{"formula": "scandium gallium aluminum oxide ScGaAl2O6", "sg": "#146", "xc": "hybrid DFT (HSE06)", "calculated band gap [eV]": 6.66}
{"formula": "tin dioxide", "sg": "#154", "case": "(0001) slab, 8.3 Å film", "xc": "PBE+D3", "IP [eV]": 7.35, "expt.": "SnO2 (P42/mnm): ionisation energy = 8.6 eV"}
{"formula": "zirconium titanium nitride ZrTi4N5", "sg": "#71", "case": "(001) slab, 22.7 Å film", "xc": "DFT-PBEsol", "work function φ [eV]": 3.04}
{"formula": "As3 Ga6 P1 Sb2", "sg": "#1", "xc": "PBEsol+D3", "formation energy from the elements [eV atom⁻¹]": -0.25}
{"formula": "Mo1 S6 Te2 W3", "sg": "#6", "xc": "DFT-PBE", "remark": "doubtful: it includes the strain energy of another functional's geometry", "formation energy from the elements [eV atom⁻¹]": -0.73}
{"formula": "rutile GeO2", "sg": "P42/mnm", "case": "(110) surface, 15.9 Å film", "xc": "DFT (LDA)", "remark": "doubtful: it includes the strain energy of another functional's geometry", "surface formation energy [J/m2]": 1.30}
{"formula": "CoPd", "sg": "R-3m", "case": "(11-20) surface, 5.4 Å film", "xc": "DFT (LDA)", "work function φ [eV]": 4.67}
{"formula": "palladium platinum germanide Pd5PtGe3", "sg": "#38", "case": "(010) slab, 5.8 Å film", "xc": "DFT-PBE", "work function φ [eV]": 4.47}
{"formula": "Hf2TiSe6", "sg": "P-3m1", "case": "neutral Ti-on-Hf antisite, 36-atom cell, from the pure elements", "xc": "PBE+D3(BJ)", "defect formation enthalpy ΔH_f [eV]": 0.72}
{"formula": "Pb3 S2 Se1", "sg": "#2", "case": "neutral S monovacancy (site 1 of 3), 36-atom cell", "xc": "hybrid DFT (HSE06)", "calculated largest energy gap near the Fermi level [eV]": 0.489, "calculated gap between the highest occupied and lowest unoccupied levels [eV]": 0.489}
{"formula": "bismuth antimonide", "sg": "#11", "case": "(010) slab, 8.9 Å film", "xc": "PET-OMat-S (machine-learned potential)", "surface formation energy [J/m2]": 0.33}
{"formula": "Cl2 F2 K1 Rb3", "sg": "#6", "xc": "PBE+D3(BJ)", "mean atomic volume [Å3/atom]": 31.0}